At the DFT-r2SCAN level, monoclinic Na2AgPdO4 (P2/m, No. 10) shows a hole effective mass along the b axis of 3.1 m_e, a hole effective mass at 7 degrees from the direction perpendicular to the ab plane of 4.3 m_e and a hole eff. mass (7° from a) of 15 m_e.
According to DFT-r2SCAN, triclinic LiReO4 (P-1, No. 2) has a hole effective mass at 20° from [011] of 14 m_e, a hole effective mass at 11° from [01−1] of 22 m_e and an effective hole mass along a direction tilted 3° from the normal to the b–c plane of 40 m_e.
At the DFT-r2SCAN level, Rb3AcV2O8 (P-3m1) shows a m* of holes parallel to the (001) plane of 5.7 m_e and an effective hole mass along the crystallographic c axis of 10 m_e.
According to r²SCAN+rVV10, tolbachite (CuCl2) has an effective hole mass along a direction tilted 30° from the normal to the b–c plane of 2.5 m_e, a hole effective mass along the b axis of 2.9 m_e and a hole eff. mass (30° from c) of 30 m_e.
According to r²SCAN+rVV10, monoclinic Ga2GeBr8 (C2/m, No. 12) has an effective hole mass along a direction tilted 6° from the normal to the b–c plane of 1.5 m_e, a hole effective mass along the b axis of 3.8 m_e and a hole eff. mass (6° from c) of 5.0 m_e.
According to r²SCAN+rVV10, monoclinic C7H2ClF3O2 (P21/c, No. 14) has a hole eff. mass (6° from a) of 1.1 m_e, a hole effective mass at 6 degrees from the direction perpendicular to the ab plane of 4.2 m_e and a hole effective mass along the b axis of 42 m_e.
At the r²SCAN+rVV10 level, C8H4N4O2Pb (C2221) shows an effective hole mass along the crystallographic c axis of 0.99 m_e, a hole effective mass along the a axis of 13 m_e and a hole effective mass along the b axis of 43 m_e.
At the DFT-r2SCAN level, monoclinic Zn2Pd3O8 (C2/m, No. 12) shows a hole effective mass at 5 degrees from the direction perpendicular to the ab plane of 1.8 m_e, a hole eff. mass (5° from a) of 4.9 m_e and a hole effective mass along the b axis of 6.3 m_e.